Computed values

formula	space group	theory	result
Li$_{2}$FeTeO$_{6}$	P1	r2SCAN+U	theoretical minimum direct band gap 0.78 eV
RaCa2Bi2	Pnma	hybrid DFT (HSE06)	theoretical minimum direct band gap 1.26 eV
Rb$_{3}$ZrF$_{7}$	Fmm2	DFT (r2SCAN)	theoretical minimum direct band gap 6.27 eV
CuFeF$_{5}$	P$\bar{1}$	DFT-PBE	theoretical minimum direct band gap 0.64 eV
NaTlMn$_{2}$O$_{8}$	I$\bar{4}$	hybrid DFT (HSE06)	theoretical minimum direct band gap 1.82 eV
MgCr2HfN4	P2/m	hybrid DFT (HSE06)	theoretical minimum direct band gap 2.47 eV; theoretical density 7.65 g cm⁻³
sulvanite-type copper tantalum telluride	-	hybrid DFT (HSE06)	theoretical minimum direct band gap 2.25 eV
Ba2ZnBr4F2	Pm	DFT (r2SCAN)	theoretical minimum direct band gap 3.14 eV